formula	space group	functional	C44 [GPa]	Voigt-Reuss-Hill Poisson ratio ν_VRH	theoretical Vickers hardness (H_v, empirical model) [GPa]	longitudinal acoustic velocity (polycrystalline average) [km s⁻¹]	transverse elastic wave velocity in the polycrystal [km s⁻¹]	Θ_D (elastic) [K]
GaAl3P3As	R3m, rhombohedral	MACE-MPA-0 (machine-learned potential)	37.10	0.295	6.446	6.893	3.715	444.9